DD-RSH-CAM run on MgZnSe2 (space group P-4m2), W on Mg's site, an ordered alloy finished: 0–0 transition energy for electron capture starting from charge state +2 = 2.02 eV, reorganization energy for electron capture by the q = +2 defect = 0.47 eV, mean phonon energy ħω for electron capture at q = +2 = 24 meV, Huang–Rhys factor S (lower bound, electron capture, q = +2) = 19.6, classical barrier for nonradiative electron capture in the +2 charge state = 1.30 eV, Eem (radiative e⁻ capture, initial charge +2) = 1.56 eV
r2SCAN+rVV10//rev-vdW-DF2 run on the reaction Ni(acac)2* → Ni(CH3C(O)CC(CH3)O)(acac)* + H* on Al/Ni-terminated NiAl(110) precovered with 4.9 C2H5 per nm², 1.64 nm² cell, acac: acetylacetonate (remark: the same calculation in rev-vdW-DF2 missed its lab check on clean surfaces' barriers; it binds differently on the clean surface) finished: ΔEa,app (covered − clean), with gas-phase reference states = 1.26 eV
PBEsol ΔSCF on r2SCAN+rVV10 geometries run on (0001) face of beta-Si3N4 bearing 6.0 NH2 and 6.0 NH species per square nanometre, Si atom (in Cl5H5HfN3Si2; bonded to 2 N, 2 Cl and Si) of the adsorbed product of the step Hf-N-H* + Si2Cl6 → Hf-N-Si(SiCl3)Cl2* + HCl (earlier: HfCl4 binds at N-H and loses Cl as HCl, then NH3 replaces the grafted group's Cl with NH2, releasing HCl (three times); SiCl3 = trichlorosilyl), areal coverage of 0.67 per square nanometer (remark: its lab check passed, but had no case like this; the product may have lower forms) finished: Si 2p3/2 BE (vs. E_vac of the adsorbate-free surface, one-point calibration to experiment) = 104.83 eV, ΔBE(Si 2p3/2) vs. the substrate peak = 0.28 eV
r2SCAN+rVV10 run on Si52N56H16 model of Si-rich a-SiN:H with 13% hydrogen content, reaction Si-H + NH3 → Si-NH2 + H2 of one molecule with one Si-H bond, at one 1.48 Å bond picked as typical, with the attacked Si bonded to H at 1.48, N at 1.75, N at 1.77 and Si at 2.41 Å, and the leaving H to 1 Si, with the molecule beside it, before it reacts (remark: the glass is a bond-switching model; other bonds change too) finished: q_Bader(attacked Si) = 2.08 e, net Bader charge on the departing H = -0.66 e, Bader charge on the N atom of the molecule = -1.43 e, q_Bader(transferred H) = 0.46 e
r2SCAN+rVV10 run on α-cristobalite SiO2(101) surface with 4.9 single silanol groups per nm², band of the O-H stretch of weakly hydrogen-bonded OH bonded to Si (the lower in wavenumber of 2 such; 3 modes per cell) at the reacting site before the step O-H* + Hf(OiPr)4 → O-Hf(OiPr)3* + iPrOH, 1.6 nm² surface cell (remark: such values missed their lab check in r2SCAN+rVV10) finished: mean harmonic wavenumber weighted by IR intensity = 3696 cm-1, harmonic frequency with H replaced by D = 2692 cm-1
rev-vdW-DF2 with HSE06 band edges run on B1 lead monoselenide, Br-on-Se substitution (Br_Se), chemical potentials referenced to the elemental phases (remark: not checked against measurements) finished: defect formation energy at mid-gap = -0.29 eV, equilibrium charge state for a mid-gap Fermi level = 1 e
rev-vdW-DF2 run on unmodified tantalum (110), ordered monolayer of the alcohol C12H26O (R-OH → RO* + ½ H2, R = dodecyl), 1-molecule cell, 4.35 molecules/nm² (remark: this kind of calculation missed its lab check) finished: monolayer thickness (top atom of the uncoated surface to top atom of the molecules, excluding H) = 13.7 Å
HSE run on cubic yttrium sesquioxide (space group Ia-3, cubic), Al-on-Y substitution adjacent to an O self-interstitial (Al_Y–O_i), charge-state-specific ground-state geometry (remark: not checked against measurements) finished: Fermi level above EV at which the stable charge state changes between +2 and 0, for a hydrostatic volume change of -1.5% = 0.989 eV, Fermi level above EV at which the stable charge state changes between +2 and 0, for a hydrostatic volume change of +1.5% = 1.042 eV, ε(+2/0) − E_VBM at -2% (001) biaxial strain, lowest-energy orientation = 1.074 eV, thermodynamic transition level (+2/0) relative to the valence band maximum, uniaxial stress along [110] giving -1% strain, energetically preferred orientation = 1.032 eV, thermodynamic transition level (+2/0) relative to the valence band maximum, uniaxial stress along [110] giving +1% strain, energetically preferred orientation = 1.025 eV
RPBE on r2SCAN+rVV10 geometries run on zero-bias junction of w-ZnO(0001) with Ti-terminated TiN(111) on both sides, monodomain film 8 cation layers thick, rock-salt-type TiN strained into registry with it (remark: the same calculation in r2SCAN+rVV10 missed its lab check; an interface reacted; sensitive to the k-mesh; carriers spilled into the film in r2SCAN+rVV10, so barriers and fields reflect a pinned band edge, not the interface; includes any change in the interface's bonding) finished: n-type Schottky barrier for P away from the electrode relative to P toward it = -0.43 eV
PBEsol on rescaled r2SCAN geometries run on tantalum(III) nitride (TaN) (space group Fm-3m, cubic), isolated 1.32 nm thick (100) slab, thickness of 6 atomic planes finished: electronic density of states at the Fermi energy, N(EF) = 0.352 states/(eV atom)
HSE run on V_N–H complex near the Si3N4/polar GaN interface, in the GaN, 1.4 Å away from interface 1 with Si3N4, gallium face (0001) (remark: one site in one model; the passivant doesn't stay bonded at the defect; its depth differs with its charge) finished: total spin magnetization in charge state +3 = 1 μB, minimum bond length at the H atom (H–N bond), charge state +3 = 1.026 Å, IAO charge of the H atom, charge state +3 = 0.32 e, Hirshfeld spin moment of the Ga atom carrying the most spin, charge state +3 = 0.17 μB
HSE06 band edges on the r2SCAN+rVV10 line-up run on zero-bias MIM junction of FE ZrO2(111) (Pca2_1) with Ru(0001) on both sides, 6 cation planes thick, hcp Ru strained to fit the film, abrupt single-domain model, polarization counted from cubic fluorite, with 1/2 H added for each outermost cation at its top interface, polarized toward the top interface (remark: this method missed its lab check) finished: electron barrier height for polarization directed away from the interface = 2.04 eV, conduction-band offset from the electrode Fermi level (P toward the interface) = 2.14 eV, hole SBH at the interface on the tail side of the polarization vector = 3.50 eV, Schottky barrier for holes ΦBp (P toward the contact) = 3.40 eV